Calculated properties

Within PBEsol, the NaCl-type HfC(001) surface (slab thickness = 18.4 Å) is found to have an electron work function of 4.20 eV. In experiments on HfC (Fm-3m), the work function is 3.3 eV (approximate value).

The (010) surface of GeSiC (space group Imm2) (6.8 Å film) was studied in PBEsol, where its electron work function equals 4.72 eV.

The (11-20) surface of RuCuAl4 (space group R-3m) (8.2 Å film) was studied in PBEsol, where its electron work function equals 4.48 eV.

Within r²SCAN, the AuPt(11$\bar{2}$0) surface (space group No. 187) (slab thickness = 5.6 Å) is found to have an electron work function of 5.27 eV.

Within PBEsol, a nanosheet of WReS$_4$ is found to have an electron work function of 4.39 eV.

Within r²SCAN, the NiPdGe$_2$(100) surface (space group No. 31) (slab thickness = 7.0 Å) is found to have an electron work function of 4.59 eV.

Within vdW-DF, the (001) surface of PdNi2 (space group C2/c) (8.4 Å film) is found to have an electron work function of 5.00 eV.

the gamma-MoC(11$\bar{2}$0) surface (slab thickness = 8.8 Å) was studied in PBEsol, where its electron work function equals 4.34 eV. As measured, MoC (phase not stated) has a work function of 3.8 eV.